DFT results

Cu$_{2}$SiSe$_{3}$ in Cmc2$_{1}$, No. 36; r²SCAN (remark: without LO-TO splitting); top zone-centre optical mode: 430 cm-1
Mg$_{3}$Y$_{2}$Hf in P4/mmm, No. 123; HSE06 (remark: doubtful: it includes the strain energy of another functional's geometry); formation enthalpy: 0.00 eV/atom
TiNiSi$_{4}$ in R$\bar{3}$m, No. 166, under uniaxial strain of +1.5% in the [11$\bar{2}$0] direction; r²SCAN; volume: 14.7 Å3/atom
B$_{7}$P$_{4}$Sb$_{3}$ in R3m, No. 160; vdW-DF-cx (remark: doubtful: it includes the strain energy of another functional's geometry); formation enthalpy: 0.06 eV/atom
Sc$_{2}$Sn in P6$_{3}$/mmc, No. 194; SevenNet-l3i5 (machine-learned potential); isotropic shear modulus μ (Hill approximation): 20.54 GPa; modulus of elasticity (Hill average): 55.71 GPa; C$_{11}$: 105.0 GPa; C$_{12}$: 67.29 GPa; C$_{13}$: 33.84 GPa; C$_{33}$: 104.2 GPa
ordered Ta$_{0.5}$Nb$_{0.5}$Pt in C2/m, No. 12, (001) plane strained biaxially by +0.8%; r²SCAN; density of states N(E) averaged over approximately E$_{F}$ ± 0.2 eV: 0.783 states/eV per atom; E(ε) − E(0): 3.103 meV per atom; average in-plane stress (tensile positive): 3.723 GPa
WRu in Pm$\bar{3}$m, No. 221, in the TiRu lattice; LDA (remark: doubtful); magnetization M: 0.00 μB/atom
Be4SiC3N8 in C2; PBEsol; transverse wave speed c$_{T}$ in a polycrystalline solid: 3.653 km s⁻¹; θ$_{D}$ from the mean sound velocity: 572.7 K
Sc2GeS4 in R-3m, on the lattice of Sc2GeSe4; MN12-SX; calculated bandgap: 0.00 eV
SrAuCuSi2 in I-4m2, +1.6% uniaxial strain along [001]; HSE06; volume: 18.8 Å3/atom
Ca$_{2}$VN$_{3}$ in C2/c, No. 15, in the Ca$_{2}$NbN$_{3}$ lattice; HSEsol; lowest optical-branch frequency at the BZ center (negative for an imaginary mode): -296.2 cm-1
Co2Zn2Ge in P-3m1, -2.4% uniaxial strain along [11-20], other dimensions held; PBEsol; lowest optical-branch frequency at the BZ center (negative for an imaginary mode): 121.3 cm-1
AuF2 in Cmce; r2SCAN+D3(BJ) (remark: without LO-TO splitting); top zone-centre optical mode: 493 cm-1
Al$_{2}$B$_{3}$As$_{3}$Sb$_{2}$ in Imm2, No. 44, external pressure of 8 GPa; r²SCAN (remark: doubtful: the k-mesh, or the interpolation on it, may be too coarse); length of lattice vector a: 3.510 Å; b lattice parameter: 3.674 Å; unit-cell parameter c: 27.33 Å; density: 5.225 g cm⁻³; mean nearest-neighbour distance: 2.172 Å; longest Al bond length in the first coordination shell: 2.549 Å
CsSnH in Ama2, +0.75% shear strain between [010] and [100]; evGW@r2SCAN; calculated bandgap: 1.72 eV
ordered Sr$_{0.2}$Ca$_{0.8}$O in C2/m, No. 12, (001) plane strained biaxially by +1.6%; PBEsol+D3(BJ); calculated bandgap: 3.35 eV
NbP$_{2}$ (niobium diphosphide) in C2/m, No. 12; r²SCAN (remark: without LO-TO splitting); top zone-centre optical mode: 439 cm-1
KO2Cl in C2/c; PBEsol; calculated direct gap E$_{g}$,dir: 2.697 eV
SnMoS$_{3}$Te in P3m1, No. 156; mBEEF; calculated bandgap: 0.00 eV
Ca$_{4}$BiSe$_{2}$I in I4/mmm, No. 139; HISS+SOC; volume: 30.4 Å3/atom
Hf$_{2}$VMo$_{2}$ in R$\bar{3}$m, No. 166, under uniaxial strain of +2.4% in the [11$\bar{2}$0] direction; LDA; density of states N(E) averaged over approximately E$_{F}$ ± 0.2 eV: 1.127 states/eV per atom
ordered Hf$_{0.5}$Zr$_{0.5}$S$_{1.5}$Te$_{0.5}$ in P3m1, No. 156; optB86b-vdW; formation enthalpy: -1.50 eV/atom
LiAgAl2Se4 in I-4; PET-MAD-S 1.6 (machine-learned potential); formation enthalpy: -1.01 eV/atom
NbBSe in R$\bar{3}$m, No. 166; PBEsol+DMFT; largest local d moment surviving at long times in the paramagnet: 0.044 Bohr magnetons; maximum short-time (τ = 0) d-shell moment: 1.681 Bohr magnetons; quasiparticle mass enhancement 1/Z: 1.055
ordered Ba$_{0.4}$Sr$_{0.4}$Ca$_{0.2}$O in Cm, No. 8; HSE06; maximum zone-centre vibrational frequency of the computational cell: 367.0 cm-1
NbSiSb in P4/nmm; PBEsol; lowest optical-branch frequency at the BZ center (negative for an imaginary mode): 110.9 cm-1
Mg$_{2}$CdAu$_{3}$Zn$_{2}$ in Immm, No. 71; PBEsol; lowest optical-branch frequency at the BZ center (negative for an imaginary mode): 42.55 cm-1
NaICl2 in C2/c, +1% biaxial strain in the (001) plane; PBE0; lowest optical-branch frequency at the BZ center (negative for an imaginary mode): 31.69 cm-1
TaVGe in P$\bar{6}$2m, No. 189; PBEsol; lowest optical-branch frequency at the BZ center (negative for an imaginary mode): 95.29 cm-1
KRbTiF₄Cl₂ in Cm, No. 8; PBEsol (remark: doubtful); reciprocal of the direction-averaged inverse hole effective mass: 5.284 m_0
ordered Sn$_{0.375}$Ge$_{0.25}$Si$_{0.375}$ in P3m1, No. 156, external pressure of 0.5 GPa; GFN1-xTB (tight binding) (remark: without LO-TO splitting); top zone-centre optical mode: 370 cm-1
NaAg4Br5 in I4/mmm; HSE06; calculated direct gap E$_{g}$,dir: 3.543 eV